DFT results

crystal & symmetry & case & functional & remark & hole mass (harmonic mean over directions) [m_e] \\
\hline
ordered W0.75Mo0.25Se2 & P-6m2 & - & GFN1-xTB (tight binding) & - & 0.797 \\
Li3O4V & Pmn21 & - & PBE & doubtful & 2.953 \\
CuK5Se3 & P-62m & - & PBEsol & doubtful & 6.576 \\
cubic perovskite CdCsF3 & Pm-3m & biaxial ε∥ = +1%, (111) plane & PBE & doubtful & 1.141 \\
Rb2SnF6 & P-3 & +5.4% shear strain between [0001] and [1-100] & PBE & doubtful & 6.957 \\
ordered Hf0.5Zr0.5Cl4 & P2 & biaxial ε∥ = +1.5%, (001) plane & PBE+D3(BJ) & doubtful & 2.160 \\
O8ScTa2Y & P2 & biaxial ε∥ = +0.8%, (001) plane & GLLB-SC & doubtful & 3.113 \\
Ba2HfPbO6 & P4/mmm & +1.5% biaxial strain in the (001) plane & PBEsol & doubtful & 1.458 \\
PtS4Sn & - & two-dimensional (2D) nanosheet, +2% uniaxial strain along the shortest lattice vector & GLLB-SC & - & 0.559 \\
Li3NbS4 & P-43m & - & PBE & - & 2.132 \\
ordered Hf0.5Zr0.25Ti0.25O2 & Pmm2 & pressure: 3 GPa & LDA & - & 1.591 \\
O6SnSr2Zr & I4/m & - & optB88-vdW & doubtful & 2.551 \\